Simulation summary

Q: What does r2SCAN give for orthorhombic CaCdHf₂O₆ (space group Pmc2₁, no. 26)?
A: The modulus of rigidity is 89 GPa and the modulus of elasticity is 229 GPa.

Task: estimate the r2SCAN result for Mn7Fe2Co3Ni6 (space group P4/mmm).
Answer: modulus of rigidity 96 GPa and modulus of elasticity 240 GPa

Task: estimate the r2SCAN result for μ-phase Ta₆Ni₇.
Answer: modulus of rigidity 112 GPa and modulus of elasticity 288 GPa

Task: estimate the r2SCAN result for orthorhombic Ta₃N (space group Fddd, no. 70).
Answer: modulus of rigidity 96 GPa and modulus of elasticity 255 GPa

Q: What does r2SCAN+U give for tetragonal FeTi₂O₅F (space group I4₁md, no. 109)?
A: The modulus of rigidity is 50 GPa and the modulus of elasticity is 136 GPa.

Task: estimate the r2SCAN result for orthorhombic Ti₉Re₇Ni₂ (space group Cmmm, no. 65).
Answer: modulus of rigidity 88 GPa and modulus of elasticity 233 GPa

In the lab, Ni3Si (Pm-3m) shows a Young's modulus of 139.3 GPa.
Q: What does r2SCAN give for beta1-trinickel silicide?
A: The modulus of rigidity is 117 GPa and the modulus of elasticity is 302 GPa.

Q: What does r2SCAN+rVV10 give for TeO3 (space group Pnma)?
A: The modulus of rigidity is 113 GPa and the modulus of elasticity is 259 GPa.